Computed values

## Cs4AuCuAs2 in C2/m, -0.75% uniaxial deformation along [100]
PBEsol results
remark: without LO-TO splitting
top zone-centre optical mode: 268 cm⁻¹

## KNa2LaI6 in R3, (0001) in-plane biaxial strain of +1.5%
r2SCAN results
remark: without LO-TO splitting
top zone-centre optical mode: 145 cm⁻¹